BaAg2SiSe3S (Cm) by r2SCAN+rVV10 and r2SCAN => wavenumber of the most intense infrared band 499 cm^-1, absolute infrared intensity of the most intense band 536 km/mol, total infrared absorption intensity 1922 km/mol, highest polar LO phonon frequency 521 cm^-1